According to HSE06 hybrid DFT, the barium silver silicide BaAg₂Si₂ in I4/mmm (-2% equibiaxial strain in (110)) has a theoretical Eg of 0.0 eV.
At the LAK level, the titanium niobium silicide Ti₃NbSi₈ in Cm shows a theoretical Eg of 0.0 eV.